DFT results

formula	case	method	remark	transition state energy E_TS (referenced to the free gas and pristine glass) [eV]
Hf2Si2O5N2 glass	reaction Si-O + HF → Si-F + H-O of one molecule with one Si-O bond, minimum from a search over such bonds	PBE0-D3(BJ) on r2SCAN+rVV10 geometries	barely checked against measurements; a learned potential made the glass; probably about 0.2 eV too low, to judge by coupled cluster on molecules; the search is unsure in glasses with a metal; the molecule may have easier ways to react; the attacked bond doesn't fully break	-0.34